Simulation summary

Crystal	System	Functional	Remark	Log10 of the forward rate constant in s⁻¹ (200 °C)	Log10 of the forward rate constant in s⁻¹ (300 °C)	Log10 of the forward rate constant in s⁻¹ (400 °C)	Log10 of the backward rate constant in s⁻¹ (300 °C, per site at unit coverages)
the reaction HCOOH* → HCO* + OH* on Rh(111) precovered with 1.3 acac per nm²	1.57 nm² cell, acac: acetylacetonate	harmonic transition-state theory on r2SCAN+rVV10//rev-vdW-DF2	the same calculation in rev-vdW-DF2 missed its lab check on clean surfaces' barriers; the barrier may be too high, as the path starts above the reactants' lowest state; the slab's lower magnetic state isn't used	6.7	7.7	8.4	6.3